Computed values

1. N2O3Ti3 (space group Cmcm, no. 63), (110) slab: RPBE ΔE_H (RPBE) -0.26 eV
2. B4HfTa3 (space group Pmm2, no. 25), (001) slab, slab: large: RPBE ΔE_H (RPBE) -0.904 eV
3. Nb21S8 (space group I4/m, no. 87), (110) slab: RPBE ΔE_H (RPBE) -1.15 eV
4. NiSc2Si3 (space group P2_1/m, no. 11), (001) slab: RPBE ΔE_H (RPBE) -0.21 eV
5. Cd2Mn5Si (space group I4/mmm, no. 139), (114) slab, slab: large: RPBE ΔE_H (RPBE) -0.65 eV, ΔE_N (RPBE) -1.15 eV, DFT-RPBE ΔΔE_ads(H − N) 0.50 eV
6. Hf3NZr (space group Pmn2_1, no. 31), (010) slab: RPBE ΔE_H (RPBE) -0.96 eV
7. V8Co (space group I4/mmm), (110) surface: RPBE ΔE_H (RPBE) -0.88 eV, ΔE_S (RPBE) -3.02 eV, DFT-RPBE ΔΔE_ads(H − S) 2.14 eV
8. CaLaNi (space group Cmcm, no. 63), (010) slab: RPBE ΔE_H (RPBE) -0.55 eV, CH3 adsorption energy (RPBE) 0.49 eV, E_ads(H) − E_ads(CH3) (RPBE) -1.04 eV
9. SmPt3B (space group P4mm), (111) surface: RPBE ΔE_H (RPBE) -0.45 eV, ΔE_S (RPBE) -1.434 eV, DFT-RPBE ΔΔE_ads(H − S) 0.98 eV
10. AsCuGeSe (space group R3m, no. 160), (0001) slab: RPBE ΔE_H (RPBE) 0.41 eV, ΔE_S (RPBE) 0.57 eV, DFT-RPBE ΔΔE_ads(H − S) -0.15 eV
11. In4LaNi (space group Cmcm, no. 63), (112) slab: RPBE ΔE_H (RPBE) -0.39 eV
12. AlAu5Mg2 (space group Pbam, no. 55): RPBE ΔE_H (RPBE) 0.28 eV